Simulation summary

## (ZnO)<sub>0.59</sub>(GeO<sub>2</sub>)<sub>0.21</sub>(WO<sub>3</sub>)<sub>0.2</sub> glass
r2SCAN with HSE06's shift results
remark: a learned potential made the glass
computed optical band gap (Tauc): 3.91 eV
n at 633 nm: 1.940

## Si<sub>17</sub>Te<sub>50</sub>S<sub>33</sub> glass (at.%)
r2SCAN with HSE06's shift results
remark: a learned potential made the glass; this method failed a lab check: Tauc gap, between like materials
computed optical band gap (Tauc): 0.744 eV

## amorphous Zr50Bi28Ti22 oxide
r2SCAN with HSE06's shift results
remark: a learned potential made the glass
computed optical band gap (Tauc): 3.96 eV
n at 633 nm: 2.297

## amorphous Si68Ca20B12 oxynitride with 8% N
r2SCAN with HSE06's shift results
remark: a learned potential made the glass
computed optical band gap (Tauc): 6.32 eV
n at 633 nm: 1.574